Calculated properties

formula  case  method  remark  result
reaction Ni(CH2CHCH2)(Cp)* → Ni(cyclo[CCHCHCHCH])(CH2CHCH2)* + H* on Ni-terminated δ-Ni2Si(100) (axes b < a < c) precovered with 5.7 CH3 per nm²  periodic surface cell of 1.05 square nanometres  harmonic transition-state theory on rev-vdW-DF2  this method missed its lab check on clean surfaces' barriers; the layer rearranges into a higher form than its reference, and a lower one may exist; the barrier may be too low, as DFT didn't follow the whole path; any barrier to entering the layer is left out; may be too fast, as any rise to the separated fragments isn't counted  log10 of the reaction probability per collision from the gas (300 °C, if the layer doesn't block it) -3.9
Ta(CH₃)₃Cl₂(ads) → Ta(CH₃)₃Cl(ads) + Cl(ads) on TaSi₂(101̄2) (Si termination, Ta precoverage 17.7 nm⁻²)  periodic surface cell of 1.53 square nanometres  harmonic transition-state theory on r²SCAN+rVV10//rev-vdW-DF2  the same calculation in rev-vdW-DF2 missed its lab check on clean surfaces' barriers; the layer has a lower arrangement that the search missed; the barrier may be far too high, as the path may not begin at the reactant's lowest pose; the surface itself rearranges; may be too fast, as any rise to the separated fragments isn't counted  log10 of the reaction probability per collision from the gas (300 °C) 0.0